adsorbed Pd monomer on Si(100)-(2×1) with one Cl at each end of every surface dimer | r²SCAN+rVV10 | nearest-neighbor Si distance at the saddle point of the minimum-barrier hop: 2.36 Å | Δz from the clean surface's topmost atom, at the saddle point of the hop with the lowest activation energy: -2.04 Å | Bader charge at the saddle point of the lowest-barrier hop: -0.31 e | absolute Hirshfeld spin moment of the adatom at the saddle point of the easiest hop: 0.00 Bohr magnetons
2H-moly disulfide, complex of an O dopant on a S site and interstitial H, 2H polytype, at the measured lattice, charge 0, Cs symmetry, local vibrational mode: the highest of 4, mainly a stretch of O-H | r2SCAN | harmonic wavenumber ν̃: 3546 cm^-1 | harmonic vibrational frequency of the deuterated defect (H → D): 2582 cm^-1 | ω_harm (¹⁶O→¹⁸O at defect O): 3534 cm^-1
monoclinic ZrO2 (P21/c), Ga on Zr's site next to Ga on Zr's site, charge -1, spin 1/2, about C1 symmetry, nucleus: O with 1 Ga at 1.91 Å and 2 Zr at 2.17 to 2.22 Å, 2.5 Å from the atom with the most spin | PBEsol on HSE06 geometries (remark: this charge is never the stable one) | ¹⁷O Fermi contact term: -20.4 MHz | ¹⁷O anisotropic hfi parameter (A∥ − a)/2: -29.9 MHz | ¹⁷O nuclear quadrupole coupling e²Qq/h: -3.19 MHz | site spin magnetisation (Voronoi-cell integration): 0.191 electrons
perovskite CaTiO3 with 1 Ca replaced by Nd and 1 Ti by Al in a supercell of 8 formula units, stress-free P1 structure, one SQS configuration, axes of the pseudocubic cell with a ≤ b ≤ c | LDA (remark: not checked against measurements) | a-axis length: 3.758 Å | unit-cell dimension b: 3.764 Å | unit-cell dimension c: 3.772 Å | volume per formula unit: 53.35 Å³
an As vacancy near the interface of pseudomorphic Al0.25Ga0.75As on GaAs(001), 6.4 Å into the GaAs from interface 1, at a site bonded to 4 Ga, Fermi level at the VBM of GaAs, against grey As | r2SCAN (remark: one site in one model; not checked against measurements) | E^f (q = +3): 3.81 eV | E^f (q = +2): 3.65 eV | E^f (q = +1): 3.25 eV | E^f (q = 0): 3.74 eV | E^f (q = -1): 4.15 eV
germanium (Fd-3m), interstitial Na at the Lomer edge dislocation, Burgers vector 1/2⟨110⟩, line along ⟨110⟩, glide plane (001), core structure: 5/7 ring, one defect per 16.1 Å of line | HSE06 on r²SCAN geometries (remark: the same calculation in r2SCAN missed its lab check in Si; an electronic state is unsure; the crystal between the cell's cores is strongly sheared) | defect–dislocation binding energy at EF = EV + 0.05 eV, positive for attraction: 1.30 eV | defect–dislocation binding energy at EF = EV + 0.14 eV, positive for attraction: 1.30 eV
hydroxylated m-HfO2(-111) surface with 2.3 nm⁻² terminal and 2.3 nm⁻² bridging OH, reaction O-H* + ZrBr4 → O-ZrBr3* + HBr (first ligand exchange), cell area 1.31 nm² | r²SCAN+rVV10 (remark: other bonds change too) | change in the slab's outward dipole per supercell on going from the initial surface to the saddle point: -0.51 e Å | post-reaction HOMO level of the slab relative to E_vac (any gaseous by-product removed): -7.45 eV | energy of the slab's lowest unoccupied state relative to the vacuum level after reaction and removal of any gas-phase product: -3.35 eV | outward dipole moment change Δμ per cell after the reaction step, relative to the surface before it, excluding any gas-phase product: -0.58 e Å
amorphous oxide with a metal composition of In:Ga:Zn = 3:2:1, In atom (bonded to 6 O at 2.11 to 2.52 Å), defect-free quenched configuration #3 | HSE06 on r²SCAN geometries (remark: such values missed their lab check, which had only other elements; a learned potential made the glass) | ¹¹⁵In NMR quadrupolar coupling parameter C_Q: 206 MHz
amorphous Ga-Zn oxide (Ga:Zn = 2:1), Ga atom (with a share of the trapped electrons; neighbours O at 1.85, 1.90 and 1.93 Å; nearest metal Ga at 2.53 Å; 3.07 Å from the defect) at an O vacancy holding one H (charge -1; as H on metal; the missing O was bonded to 2 Ga and 1 Zn; nearest metals Ga at 1.8 Å, Ga at 1.9 Å, Ga at 3.1 Å, Ga at 3.1 Å and Zn at 3.3 Å) | r2SCAN (remark: not checked against measurements; a learned potential made the glass; metals trap two of the electrons; without the cell's charged background, about 0.2 eV higher per unit of positive charge; with the core hole its sign may differ) | ΔEB(Ga 1s, initial state) with respect to the pristine-film Ga average: -0.03 eV | initial-state ΔBE(Ga 1s) vs. the same atom without the defect: 0.19 eV
chlorine substituted on a Ti site at the CSL interface between C54-type TiSi2(001) and N-terminated wurtzite AlN(000-1), solute density one per 0.79 nm², 4:9 coincidence cell, 0.1° rotation, AlN strained by 2.5% and 1.9%, cell setting with a shortest and c longest | r2SCAN (remark: not checked against measurements; an idealized interface, with no sites tried inside the AlN; may depend strongly on the coverage; the conductor would break within itself first; the fracture surfaces are metastable) | E_seg,FS (substitutional site in bulk TiSi2, solute on the TiSi2 fracture surface, negative if favourable): -7.48 eV
reaction MoCp2Cl2(g) + 5/3 O2(g) → Mo(s) + 4/3 CpH(g) + 10/3 CO(g) + 2 HCl(g) | ωB97M(2) with measured sublimation enthalpies (remark: the same calculation in ωB97M-V missed its lab check) | enthalpy change of the reaction at 298 K: -3.40 eV
monoclinic gallium sesquioxide, complex of a Be dopant on a Ga site and a Sn dopant on a Ga site, most stable geometry for each charge state | HSE06 (remark: the supercell may bias an open shell's anisotropy; not checked against measurements) | defect level E(+1/0) − Ev, hydrostatic strain with ΔV/V₀ = -1.5%: 0.813 eV | defect level E(+1/0) − Ev, hydrostatic strain with ΔV/V₀ = +1.5%: 0.839 eV | (+1/0) charge transition level above the VBM at -2% biaxial strain in the (001) plane: 0.875 eV | (+1/0) charge transition level above the VBM at +2% biaxial strain in the (001) plane: 0.702 eV | ε(+1/0) − E_VBM under [100] uniaxial stress at -1% strain: 0.854 eV | ε(+1/0) − E_VBM under [100] uniaxial stress at +1% strain: 0.805 eV